| compound | case | functional | remark | highest harmonic wavenumber of H [cm-1] | Bader charge of H [e] |
|---|---|---|---|---|---|
| V_O–H complex with a single H in low-density a-InGaZnO4 (density 5.24 g/cm³) | q = +1, d(H–Zn) = 1.79 Å, d(H–In) = 1.94 Å, d_min(H···O) = 2.73 Å | r2SCAN | a learned potential made the glass; this method's wavenumbers just missed their lab check | 1248 | -0.43 |
| H_i in a-In-Ga-Zn-O (In:Ga:Zn = 4:1:1) | q = -1, d(H–In) = 1.77 Å, d(H–Zn) = 1.96 Å, d_min(H···O) = 2.38 Å | r2SCAN | a learned potential made the glass; this method's wavenumbers just missed their lab check | 1645 | -0.40 |
| H_i in a-In-Ga-Zn-O (In:Ga:Zn = 3:1:2) | -1 charge state, H–In bond lengths 1.78 Å and 1.96 Å, shortest H···O distance 2.35 Å | r2SCAN | a learned potential made the glass; this method's wavenumbers just missed their lab check | 1769 | -0.44 |
| hydrogen interstitial defect in a-In-Ga-O, In/Ga = 1/1 | q = -1, d(H–Ga) = 1.69 Å, d(H–In) = 2.03 Å, d_min(H···O) = 2.48 Å | r2SCAN | a learned potential made the glass; this method's wavenumbers just missed their lab check | 1571 | -0.49 |
| an O vacancy holding one H in amorphous Ga-Zn oxide (Ga:Zn = 5:1) | charge +1, with H bonded to Ga at 1.58 Å, Ga at 2.13 Å, and 2.35 Å from the nearest O | r2SCAN | a learned potential made the glass; this method's wavenumbers just missed their lab check | 1863 | -0.47 |
| one H sitting in an O vacancy of amorphous In-Zn oxide having In:Zn = 1:5 | -1 charge state, H–Zn bond lengths 1.64 Å and 1.81 Å, shortest H···O distance 2.67 Å | r2SCAN | a learned potential made the glass; this method's wavenumbers just missed their lab check | 1471 | -0.48 |